Simulation summary

[r2SCAN+U+rVV10] orthorhombic Cu1 O2 Rb1 (No. 63): magnetic moment = 0.00 μB/atom
[r2SCAN+rVV10] monoclinic Ge3 O8 Sr2 (No. 12): magnetic moment = 0.00 μB/atom
[DFT (r2SCAN)] tetragonal Al5 Co2 Ta1 (No. 139): magnetic moment = 0.00 μB/atom
[hybrid DFT (HSE06)] orthorhombic Ag2 O3 (No. 43): magnetic moment = 0.00 μB/atom
[DFT (r2SCAN)] cubic Ga1 Nb1 Rh2 (No. 225): magnetic moment = 0.28 μB/atom
[DFT (r2SCAN)] monoclinic Au1 Sn3 Tl2 (No. 8): magnetic moment = 0.00 μB/atom
[hybrid DFT (HSE06)] monoclinic Ga2 Se6 Zn3 (No. 8): magnetic moment = 0.00 μB/atom
[DFT (r2SCAN)] Sc2Ni6C (P4/mmm): magnetic moment = 0.00 μB/atom